Computed values

Pr2CF2 (P-3m1) / r²SCAN+rVV10 (remark: 4f moments left out) / magnetic moment per atom 0.00 μB/atom
CsNdZnTe3 (Cmcm) / DFT-r2SCAN (remark: 4f moments left out) / magnetic moment per atom 0.00 μB/atom
TaVC2 (R-3m) / DFT-r2SCAN / magnetic moment per atom 0.00 μB/atom
Li2Fe3F8 (P-1) / r²SCAN+U / magnetic moment per atom 0.31 μB/atom
K2Zr2O5 (Pnna) / DFT-r2SCAN / magnetic moment per atom 0.00 μB/atom
Al3O3(PO4) (R3m) / DFT-HSE06 / magnetic moment per atom 0.00 μB/atom
Nd2Pd2O5 (P42/m) / r²SCANh (remark: 4f moments left out) / magnetic moment per atom 0.00 μB/atom
zinc tantalate (ZnTa2O6) (Imm2) / r²SCAN+rVV10 / magnetic moment per atom 0.00 μB/atom
Ca3Au2Bi2 (Cmmm) / DFT-r2SCAN / magnetic moment per atom 0.00 μB/atom
Nb2N (P-3m1) / rev-vdW-DF2 / magnetic moment per atom 0.00 μB/atom
Pb2TeBr2 (P-3m1) / HSEsol / magnetic moment per atom 0.00 μB/atom
Mn2Sn3O8 (P63mc) / r²SCAN+U / magnetic moment per atom 0.00 μB/atom
CaCdPb (P-62m) / DFT-r2SCAN / magnetic moment per atom 0.00 μB/atom
Sb2O3 (Fd-3m) / HSE06+D3 / magnetic moment per atom 0.00 μB/atom
Sr9Pb3O2 (P-3m1) / DFT-r2SCAN / magnetic moment per atom 0.00 μB/atom
Ag3PSe4 (Pmn21) / DFT-r2SCAN / magnetic moment per atom 0.00 μB/atom